Computed values

When Cu1 Sc1 Si1 in Pnma is calculated with r²SCAN, the Drude plasma frequency calculated with r2SCAN is 2.09 eV, the line resistivity at 8 nm linewidth and 300 K (square cross-section, r2SCAN) is 71.9 uOhm cm, the electron-phonon resistivity at 77 K in the Ziman approximation is 5.64 uOhm cm, the r2SCAN Drude scattering time τ at 300 K is 22.6 fs, the temperature coefficient of the phonon-limited resistivity at 300 K in r2SCAN is 0.392 % per K and the resistivity anisotropy ρ_max/ρ_min (r2SCAN) is 2.21.

We ran the bands' velocities (r2SCAN, with PBEsol's spin-orbit correction) on Cu3 Ir1 La2 in R-3m (spin-orbit: if heavy) and found that its Drude plasma frequency calculated with r2SCAN is 3.85 eV.